Task: estimate the r²SCAN-D4/SMD//B3LYP-D4 result for the aqueous cleavage of the Ga-O bond of Ga(OH)2(H2O)-OIn(OH)2(H2O) (a cluster model of an oxide of In, Ga, Zn or Sn, such as IGZO or ITO) by F⁻ (3 additional explicit H₂O, etchant at 1 mol L⁻¹, path starting with binding of the new group at the metal center) (remark: this method missed its lab check; the metal has fewer neighbors than in many solids, so may react far more easily than its film; the metal may hold too few waters; ωB97M-V's barriers on metals are below measured ones; forms with a further bridge, which can be much lower, were left out).
Answer: overall free-energy barrier ΔG‡ (25 °C, largest climb from the reactants or any earlier minimum) 27.4 kJ mol⁻¹ and log10 of the per-bond transition state theory rate in s⁻¹ at 25 °C in 1 M etchant 8.0

Q: What does PBE0-D3(BJ)/SMD//B3LYP-D4 give for the Si-C bond-breaking step in the aqueous etch of Si(OH)2F-CH3 (low-k organosilicate glass cluster model) by two HF (reactants plus 3 explicit H2O, preformed etchant complex conc. 1 M, associative mechanism, alt. to lowest path found) (remark: this method missed its lab check)?
A: The overall free-energy barrier ΔG‡ (25 °C, largest climb from the reactants or any earlier minimum) is 151.8 kJ mol⁻¹.

Q: What does LC-ωPBE-D3(BJ)/SMD//B3LYP-D4 give for the aqueous cleavage of the Sc-N bond of Sc(OH)F(H2O)-NHSc(OH)2(H2O) (a cluster model of ScN) by HCl (3 further explicit waters, etchant at 1 mol/L, its parts already together, a path on which the metal first binds the new group) (remark: this method missed its lab check; the metal has fewer neighbors than in many solids, so may react far more easily than its film; the metal may hold too few waters; ωB97M-V's barriers on metals are below measured ones; forms with a further bridge, which can be much lower, were left out)?
A: The overall free-energy barrier ΔG‡ (25 °C, largest climb from the reactants or any earlier minimum) is 51.6 kJ mol⁻¹ and the log10(k_Eyring/s⁻¹) per bond at 25 °C with 1 mol/L pre-associated etchant is 3.8.

Q: What does ωB97M-V/C-PCM//B3LYP-D4 give for acidic Ge–O hydrolysis (cluster: Ge(OH)3-OGe(OH)3, model for: GeO2, etchant: aq. H3O⁺) (extra explicit waters: 2, etchant: 1 M, mechanism: associative, path: alternative to the lowest found) (remark: this method missed its lab check; probably too high, as the hydronium must stay beside the bond)?
A: The overall free-energy barrier ΔG‡ (25 °C, largest climb from the reactants or any earlier minimum) is 60.3 kJ mol⁻¹.

Task: estimate the r²SCAN-D4/SMD//B3LYP-D4 result for HF2⁻ attack on a Si(OH)2F-OSiH3 cluster representing SiO2 with Si–O bond rupture in aqueous medium (no additional explicit waters, 1 M etchant, associative pathway) (remark: this method missed its lab check; with so few waters the barrier may be far off).
Answer: overall free-energy barrier ΔG‡ (25 °C, largest climb from the reactants or any earlier minimum) 34.7 kJ mol⁻¹ and log10 of the per-bond transition state theory rate in s⁻¹ at 25 °C in 1 M etchant 6.7

Q: What does LC-ωPBE-D3(BJ)/SMD//B3LYP-D4 give for Si–O bond cleavage in Si(OSiH3)(OH)2-OSiH3 (a cluster model of SiO2) by H3PO4 together with H3O⁺ in aqueous solution (3 extra explicit H2O, [preassociated etchant] = 1 M, associative mechanism) (remark: this method missed its lab check)?
A: The overall free-energy barrier ΔG‡ (25 °C, largest climb from the reactants or any earlier minimum) is 72.8 kJ mol⁻¹ and the log10(k_Eyring/s⁻¹) per bond at 25 °C with 1 mol/L pre-associated etchant is 0.0.

Task: estimate the r²SCAN-D4/SMD//B3LYP-D4 result for the splitting of Zr(OH)3-OZr(OH)3 (ZrO2 model cluster) at the Zr–O bond by H2O2 (its O–O bond remaining unbroken) under aqueous conditions (3 additional explicit water molecules, 1 M etchant, alternative to the lowest pathway found, incoming group binds to the metal first) (remark: this method missed its lab check; the metal has fewer neighbors than in many solids, so may react far more easily than its film; the metal may hold too few waters; ωB97M-V's barriers on metals are below measured ones; forms with a further bridge, which can be much lower, were left out).
Answer: overall free-energy barrier ΔG‡ (25 °C, largest climb from the reactants or any earlier minimum) 51.9 kJ mol⁻¹

Task: estimate the PBE0-D3(BJ)/SMD//B3LYP-D4 result for aqueous Si–Si hydrolysis of the silicon model cluster Si(OH)3–SiH(SiH3)2 (microsolvated by 3 additional waters, in pure water, associative channel, not the lowest located) (remark: this method missed its lab check).
Answer: overall free-energy barrier ΔG‡ (25 °C, largest climb from the reactants or any earlier minimum) 86.7 kJ mol⁻¹